DFT results

When W self-diffusion along the Σ7 (321)[-111] symmetric tilt grain boundary in bcc W is calculated with PBEsol (remark: the same calculation in r2SCAN missed its lab check), the W vacancy migration energy along [-111] is 1.54 eV, the W vacancy migration energy along [1-45] is 1.75 eV, the self-interstitial migration barrier along [-111] (W) is 0.72 eV and the self-interstitial migration barrier along [1-45] (W) is 3.56 eV.